CaSiO$_{3}$ in P2$_{1}$/c, No. 14 was studied in r2SCAN meta-GGA, where its net magnetization equals 0.00 Bohr magnetons per atom.